We ran rev-vdW-DF2 on W(cyclo[CCHCHCHCHCH]) adsorbed on Si-terminated tetragonal WSi2(112) precovered with 14.5 Si per nm² (1.24 nm² surface supercell) (remark: the surface itself rearranges; the layer rearranges into a higher form than its reference, and a lower one may exist; the search may have missed a lower arrangement of the layer) and found that its nearest surface Si distance from adsorbate W is 2.52 Å, its nearest surface Si distance from adsorbate C is 1.93 Å, its longest W-C bond length in the adsorbate is 2.36 Å and its longest intra-adsorbate C-C bond length is 1.45 Å.